NdTlMo2O8 (space group P4/nnc) | r²SCAN | formation enthalpy: -2.37 eV/atom
orthorhombic FeMn2Co3Pt4 (space group Amm2, no. 38) | GGA-PBEsol | formation enthalpy: -0.01 eV/atom
orthorhombic Pd5Te (space group Cmmm, no. 65) | LDA (remark: doubtful: it includes the strain energy of another functional's geometry) | formation enthalpy: -0.12 eV/atom
cubic Nb3Ga2C (space group P4_132, no. 213) | HSE06 (remark: doubtful: it includes the strain energy of another functional's geometry) | formation enthalpy: -0.58 eV/atom